Simulation summary

According to LDA, a (10-10)-oriented surface of Pd3AgCu2 (space group P-3m1) (slab thickness = 9.4 Å) has a density of states within about 0.2 eV of the Fermi level of 0.590 states/eV per atom.

At the HSE12s level, a (001)-oriented surface of PdAu3In2 (space group C2/m) (slab thickness = 8.9 Å) (remark: doubtful) shows a density of states within about 0.2 eV of the Fermi level of 0.267 states/eV per atom.